Simulation summary

Ca3Sn2PbSe6 (space group #12) by SevenNet-0 (machine-learned potential) (remark: without LO-TO splitting) -> top zone-centre optical mode 144 cm⁻¹
MgHg3Zn2S2Se4 (space group #1) by PET-OMat-S+D3(BJ) (machine-learned potential) -> ΔH_f -0.53 eV per atom
Ta4WNb (space group P4/mmm) by GGA-PBEsol -> average DOS within approximately ±0.2 eV of the Fermi level 1.112 states/eV per atom, isotropic shear modulus μ (Hill approximation) 64.80 GPa, Hill Young's modulus E_H 176.8 GPa, elastic constant C11 322.6 GPa, elastic constant C12 163.0 GPa, elastic constant C13 168.0 GPa
CsKSe (space group R-3m) by HSE06+BSE -> binding energy E_bind of the lowest momentum-direct exciton 0.600 eV